Hf₂ZrTaN₄ [I4̄m2] / WC / density of states within about 0.2 eV of the Fermi level: 0.346 states/eV per atom
NbMo [Cmme] / revPBE / density of states within about 0.2 eV of the Fermi level: 0.662 states/eV per atom / mean Fermi velocity: 6.063 10⁵ m/s